When the recoil ejection of As from the surface of bare GaAs(110) (kick along the outward normal to the As atom, which has 3 As-Ga bonds to the surface and is outermost, 1.35 nm² cell at 0 K, one trajectory after a recoil of 7.916 eV) is calculated with r²SCAN molecular dynamics, the normal component of the As kinetic energy after 13.18 fs is 6.98 eV, the normal component of the As kinetic energy after 24.25 fs is 5.52 eV, the normal component of the As kinetic energy after 39.73 fs is 3.66 eV, the normal component of the As kinetic energy after 58.73 fs is 2.21 eV, the normal component of the As kinetic energy after 81.86 fs is 1.34 eV and the normal component of the As kinetic energy after 109.38 fs is 0.82 eV.